{"formula": "breakdown of surface-bound AlH(CH3)2 to adsorbed AlH(CH3) and CH3 fragments on Al-terminated θ-CuAl2(001) already covered by 2.2 × 10¹⁴ acac ligands/cm²", "case": "1.83 nm² cell, acac: acetylacetonate", "xc": "harmonic transition-state theory on optB88-vdW//rev-vdW-DF2", "remark": "the same calculation in rev-vdW-DF2 missed its lab check on clean surfaces' barriers; the layer has a lower arrangement that the search missed; the surface itself rearranges; counts from the reactant's rearranged layer", "base-10 logarithm of the reaction probability per incident gas molecule at 300 °C, if not blocked by the layer": 0.0}
{"formula": "H transfer from adsorbed Mo(N(CH3)2)4 to the surface to form Mo(CH3NCH2)(N(CH3)2)3* + H* on Mo(110) already covered with 11.4 Si atoms/nm²", "case": "1.75 nm² cell", "xc": "harmonic transition-state theory on r2SCAN+rVV10//rev-vdW-DF2", "remark": "the same calculation in rev-vdW-DF2 missed its lab check on clean surfaces' barriers; may be too fast, as any rise to the separated fragments isn't counted", "reactive sticking coefficient at 300 °C (log10)": 0.0}
{"formula": "the reaction CH3CH2OH* → CH3CHOH* + H* on Ir(111) precovered with 11.6 F per nm²", "case": "1.03 nm² cell", "xc": "harmonic transition-state theory on r2SCAN+rVV10//rev-vdW-DF2", "remark": "the same calculation in rev-vdW-DF2 missed its lab check on clean surfaces' barriers; any barrier to entering the layer is left out", "base-10 logarithm of the reaction probability per incident gas molecule at 300 °C, if not blocked by the layer": 0.0}
{"formula": "elementary step CH3CH2OH* → CH3CHOH* + H* over Ru(0001) in the presence of 1.3 adsorbed PhEt molecules per nm²", "case": "1.59 nm² cell, PhEt: ethylbenzene", "xc": "harmonic transition-state theory on optB88-vdW//rev-vdW-DF2", "remark": "the same calculation in rev-vdW-DF2 missed its lab check on clean surfaces' barriers; any barrier to entering the layer is left out", "base-10 logarithm of the reaction probability per incident gas molecule at 300 °C, if not blocked by the layer": -4.3}
{"formula": "the reaction Si3H8* → SiH3SiHSiH3* + H* on Si-terminated tetragonal MoSi2(112) precovered with 16.9 Si per nm²", "case": "1.24 nm² cell", "xc": "harmonic transition-state theory on rev-vdW-DF2", "remark": "this method missed its lab check on clean surfaces' barriers; the layer has a lower arrangement that the search missed; the surface itself rearranges; counts from the reactant's rearranged layer", "reactive sticking coefficient at 300 °C (log10)": -2.6}
{"formula": "breakdown of Rh(CH2CHCH2)3* into Rh(CH2CHCH2)2* and CH2CHCH2* on an Rh(111) surface carrying a preadsorbed O layer of 10.2 atoms per nm²", "case": "1.57 nm² cell", "xc": "harmonic transition-state theory on r2SCAN+rVV10//rev-vdW-DF2", "remark": "the same calculation in rev-vdW-DF2 missed its lab check on clean surfaces' barriers; the path may rise further; any barrier to entering the layer is left out; only an estimate, as no saddle converged; the slab's lower magnetic state isn't used; may be too fast, as any rise to the separated fragments isn't counted", "base-10 logarithm of the reaction probability per incident gas molecule at 300 °C, if not blocked by the layer": 0.0}